DFT results

When a 2D sheet of monoclinic MoNbReS6 in No. 8 (3-layer slab) is calculated with r2SCAN+D3(BJ) (remark: doubtful), the valence band maximum below the vacuum level is 5.4 eV.

When the (010) surface plane of monoclinic C6Ti2VZr3 in No. 12 (4.8 Å thick layer) is calculated with r2SCAN, the DOS within ~0.2 eV of EF is 0.524 states/eV per atom.

We ran r2SCAN on the (110) surface plane of tetragonal Se2Si in No. 122 (10.0 Å thick layer) (remark: doubtful: it includes the strain energy of another functional's geometry) and found that its surface energy per unit area is 0.5 J/m2.

We ran SevenNet-l3i5+D3(BJ) (machine-learned potential) on Mo2WS6 in Cm and found that its mean atomic volume is 17 Å³/atom.

We ran PET-OMAD-S (machine-learned potential) on a neutral V_Mg center in rhombohedral In3MgPt2 in No. 160 (vs. pure elements, 24 atoms/cell) and found that its E_form is 2.3 eV.

We ran PBEsol on orthorhombic BrClCu2 in No. 26 and found that its mean atomic volume is 20 Å³/atom.

When hexagonal In2Mg3Zn in No. 189 is calculated with PET-MAD-S 1.6 (machine-learned potential), the lowest optical phonon frequency at Γ (imaginary shown as negative) is 70.09 cm⁻¹.

We ran RPBE on Ta3Co8Al in C2/m (remark: doubtful: it includes the strain energy of another functional's geometry) and found that its E_f is -0.3 eV/atom.